DFT results

Formula, System, Theory, Remark, Result
Si(100)-2×1 fully covered by Br-Si-Si-Br dimers, "one impact of a neutral 50 eV Ar atom, incident at 75° from the normal, on a line that passes 1.68 Å from Br 2.1 Å above the top and 0.29 Å from Br 2.1 Å above the top, slab at 0 K", r²SCAN molecular dynamics, "not checked against measurements; one trajectory, not a mean", kinetic energy Ek of Ar after scattering from the surface 47.32 eV; scattered Ar energy normalized to its incident energy 94.6 %; exit angle of the scattered Ar from the surface normal 72 °; θ_scat of reflected Ar (measured from the incident direction) 33 °
(0001) face of graphite, "one impact of a neutral 14 eV Ar atom, impact at 60° to the surface normal on a slab at 0 K, incoming line at perpendicular distances of 1.79 and 1.37 Å from two uppermost C atoms", PBEsol molecular dynamics, "not checked against measurements; one trajectory, not a mean", kinetic energy Ek of Ar after scattering from the surface 9.62 eV; scattered Ar energy normalized to its incident energy 68.7 %